Relaxed structures from a DFT study of these cases:
- a 2-atom Re cluster on Cu(100)
- a single Re adatom on Cu(100)
- a 3-atom Re cluster on Cu(100)
- a 4-atom Re cluster on Cu(100)
- a 5-atom Re cluster on Cu(100)
- a 6-atom Re cluster on Cu(100)

They can include metastable forms and reference structures, such as a clean host or a free molecule. Learned potentials proposed many of the starting structures, and made any amorphous part.

A slab (Cu80Re6, net moment 1.6 μB), relaxed in PBEsol with the first 32 atoms held:
86
Lattice="10.08 0 0 0 10.08 0 0 0 25.623" pbc="T T F"
Cu 0 0 2.002
Cu 2.52 0 2.002
Cu 5.04 0 2.002
Cu 7.56 0 2.002
Cu 0 2.52 2.002
Cu 2.52 2.52 2.002
Cu 5.04 2.52 2.002
Cu 7.56 2.52 2.002
Cu 0 5.04 2.002
Cu 2.52 5.04 2.002
Cu 5.04 5.04 2.002
Cu 7.56 5.04 2.002
Cu 0 7.56 2.002
Cu 2.52 7.56 2.002
Cu 5.04 7.56 2.002
Cu 7.56 7.56 2.002
Cu 1.26 1.26 3.783
Cu 3.78 1.26 3.783
Cu 6.3 1.26 3.783
Cu 8.82 1.26 3.783
Cu 1.26 3.78 3.783
Cu 3.78 3.78 3.783
Cu 6.3 3.78 3.783
Cu 8.82 3.78 3.783
Cu 1.26 6.3 3.783
Cu 3.78 6.3 3.783
Cu 6.3 6.3 3.783
Cu 8.82 6.3 3.783
Cu 1.26 8.82 3.783
Cu 3.78 8.82 3.783
Cu 6.3 8.82 3.783
Cu 8.82 8.82 3.783
Cu 7.561 -0.001 5.569
Cu 0.004 2.52 5.572
Cu 2.518 2.52 5.574
Cu 5.036 2.52 5.575
Cu 7.559 2.52 5.584
Cu 0.009 5.043 5.565
Cu 2.521 5.046 5.571
Cu 5.03 5.045 5.565
Cu 7.561 5.041 5.569
Cu 0.015 7.56 5.562
Cu 2.521 7.56 5.555
Cu 5.027 7.56 5.565
Cu 7.56 7.56 5.561
Cu 0.009 10.077 5.564
Cu 2.521 10.074 5.571
Cu 5.03 10.076 5.565
Cu 6.276 1.233 7.335
Cu 8.844 1.239 7.341
Cu 6.276 3.807 7.335
Cu 8.845 3.801 7.341
Cu 6.285 6.31 7.338
Cu 8.837 6.311 7.334
Cu 6.285 8.81 7.337
Cu 8.837 8.809 7.334
Cu 1.26 1.253 7.361
Cu 3.778 1.254 7.363
Cu 1.26 3.787 7.361
Cu 3.779 3.786 7.363
Cu 1.266 6.302 7.36
Cu 3.775 6.3 7.364
Cu 1.266 8.818 7.36
Cu 3.775 8.82 7.363
Cu 7.546 2.52 8.947
Cu 2.513 0.005 9.109
Cu 0.092 2.52 9.148
Cu 2.525 2.52 9.1
Cu 4.97 2.52 9.142
Cu 2.513 5.036 9.109
Cu 7.56 5.162 9.085
Cu 2.524 7.56 9.089
Cu 5.048 7.56 9.105
Cu 7.562 7.56 9.086
Cu 10.078 7.56 9.104
Cu 7.56 9.958 9.085
Cu 0.026 5.081 9.159
Cu 5.008 5.077 9.165
Cu 0.026 10.039 9.159
Cu 5.008 10.043 9.165
Re 6.338 1.232 10.914
Re 8.715 1.266 10.874
Re 6.338 3.807 10.913
Re 8.715 3.773 10.874
Re 5.761 2.52 12.834
Re 8.079 2.52 12.873
